Calculated properties

Task: estimate the DFT-r2SCAN result for Al on C's site in 4H-SiC (P63mc) (4H polytype, hexagonal (h) C site, charge -1).
Answer: displacement of Al from the lattice site 0.00 Å